{"formula": "tetragonal Cu2HgGeS4(110)/cubic CdTe(110) stack", "xc": "r²SCAN+rVV10 with HSE06 band edges", "valence offset (film less substrate) [eV]": 0.0261, "conduction offset (film less substrate) [eV]": -0.182}
{"formula": "orthorhombic BaZnOS(010)/monoclinic Ga2O3(100) stack", "xc": "r²SCAN+rVV10 with HSE06 band edges", "valence offset (film less substrate) [eV]": 1.16, "conduction offset (film less substrate) [eV]": 0.371}